rhombohedral BaTiO3 [R3m], B on O's site by r2SCAN with HSE06 band edges (remark: a charge may not be stable; the carriers may be the host's own; a further charge may be stable) => lower end of the stable charge-state range -3 e
a free-standing (101) film of 8 cation layers cut from polar orthorhombic (Pca21) ZrO2, polar axis c, with 3 × (O added as a peroxide) on each face per 37 Å² cell by r2SCAN on r2SCAN+rVV10 geometries (remark: not checked against measurements) => parent bulk phase energy with the monoclinic (P21/c) bulk set to zero 50.0 meV per cation, vacuum level difference between the polar faces (positive minus negative) -1.95 eV
ZnF2 (110) surface, top Zn atom (originally bonded to 5 F) carrying 1 NMe2 (the surface has 1 F fewer), surface area of 1.65 nm² per cell by r2SCAN+rVV10 => net Bader charge on the Zn atom 1.39 e, Q_Bader(ligands, total) -0.40 e, Δz of the Zn atom (positive outward) 0.09 angstrom, shortest bond distance from the Zn atom to the surface 1.99 angstrom, no. of Zn-surface bonds left 4
SiHN(CH3)2 adsorbed on Ni/Si-terminated NiSi(010) (axes b < a < c) by rev-vdW-DF2 (remark: this method missed its lab check) => formation energy with CH4(g), NH3(g), SiH4(g) and H2(g) as reference species -0.33 eV
aqueous equilibrium [TeCl5]⁻ + Cl⁻ ⇌ [TeCl6]²⁻ by PBE0-D3(BJ)/SMD//B3LYP-D4 with no outer waters (remark: the same calculation in ωB97M-V/SMD missed its lab check; the method's mean absolute error on like measurements is 8.8 log units) => log K for binding at 25 °C 6.9
Y-substituted polar orthorhombic Hf0.5Zr0.5O2 with Y on 6.25% of cation sites and 1.56% of the O sites vacant to compensate it, (111) growth plane, +2% biaxial strain, disorder represented by a single quasi-random Hf15Zr15Y2O63 supercell by r2SCAN+rVV10 => ⟨Z*⟩ of Y 3.96 e, ⟨Z*⟩ of Hf 5.22 e, ⟨Z*⟩ of Zr 5.29 e, ⟨Z*⟩ of O -2.63 e
m-Hf0.5Zr0.5O2 (space group P21/c) with substitutional Gd at 6.25% and Ce at 3.12% of cation sites plus charge-compensating vacancies at 1.56% of O sites, fully relaxed, single Zr15Hf14Gd2CeO63 SQS by r2SCAN+rVV10 => ⟨Z*⟩ of Gd 3.95 e, ⟨Z*⟩ of Hf 5.16 e, ⟨Z*⟩ of Zr 5.25 e, ⟨Z*⟩ of Ce 5.33 e, ⟨Z*⟩ of O -2.61 e
amorphous SiO2 with a surface OH density of 4.1 nm⁻², band of the rock of CH3 bonded to N (the 2nd highest in wavenumber of 6 such; one mode per cell) at the reacting site after the step O-H* + SiMe2(NMe2)2 → O-SiMe(NMe2)2* + CH4, in-plane cell area of 1.5 nm² by r2SCAN+rVV10 (remark: one small patch, and a learned potential made the glass; the product may have lower forms) => contrib. of named motion to band 61 %
gas-phase reaction [InMe2(NEt2)]2 → 2 InMe2(NEt2) by ωB97M(2)//PBE0-D3(BJ) (remark: not checked against measurements) => Δ_dissH(298 K) 213.4 kJ mol⁻¹
substitutional Zn on one Al site 5.8 Å below the Al-terminated RuAl(100) surface by r2SCAN+rVV10 on rescaled rev-vdW-DF2 geometries (remark: the same calculation in rev-vdW-DF2 missed its lab check on pure metals) => energy to replace one aluminum atom with zinc using the elemental solids as reservoirs 1.82 eV
Cu2O(100) with 5.6 bridging OH per nm² (a model of copper's native oxide), HfI4 adsorbed, 1.43 nm² cell, gas at 10 Pa by transition-state theory on rev-vdW-DF2//r2SCAN+rVV10 (remark: not checked against measurements; includes a rearrangement of the surface) => common logarithm of the fraction of sites occupied by the intact molecule at equilibrium at 250 °C, disregarding reactions -0.2
B–N bond breaking in BN* to yield B* and N* on Si-terminated PtSi(011) (crystal axes b < a < c) by rev-vdW-DF2 (remark: this method missed its lab check; the surface itself rearranges; the barrier may be far too high, as the path may not begin at the reactant's lowest pose) => intrinsic activation energy of the surface step, from the adsorbed reactant 2.75 eV